First-principles data

[DFT (r2SCAN)] TiV2Ag4 (space group I4mm) (remark: doubtful: the cell and its end members may not have kept one structure): energy of mixing from Ti3Ag4 and V3Ag4 in the I4/mmm structure = 36.50 meV/atom